DFT results

Task: estimate the r2SCAN+rVV10//rev-vdW-DF2 result for SiHCl2 adsorbed on (112)-oriented, Si-terminated tetragonal MoSi2 after prior adsorption of 8.1 Cl atoms/nm² (surface cell area 1.24 nm²) (remark: the same calculation in rev-vdW-DF2 missed its lab check on clean surfaces; the surface itself rearranges; the layer rearranges into a lower form than its reference; an adsorbed state may be short-lived; the layer has a lower arrangement that the search missed; may include a further rebuilding of the surface).
Answer: ΔΔE_ads vs. clean surface (positive = weaker binding) 1.82 eV